First-principles data

Q: What does r2SCAN give for MnAgZnIn (space group P4mm) (-0.75% uniaxial strain along [110])?
A: The average Poisson strain is 0.194 %.

Task: estimate the MS0 result for Ti$_{6}$C (space group P$\bar{3}$1m).
Answer: enthalpy of formation -0.2 eV per atom

Task: estimate the r²SCAN+rVV10 result for ordered Hf$_{0.5}$Zr$_{0.5}$STe (space group P$\bar{3}$m1) ((0001) plane strained biaxially by +1.5%).
Answer: strain along the (0001) plane normal -0.782 %

Q: What does HSE06 give for In$_{2}$BP$_{3}$ (space group I$\bar{4}$m2) (+3% axial strain along [001] at fixed cross-section)?
A: The computed energy gap is 1.0 eV.